Crystal, Symmetry, Method, Volume [Å³/atom]
Ir₂NiCuAl₂, P4mm, PET-OMat-S (machine-learned potential), 13.0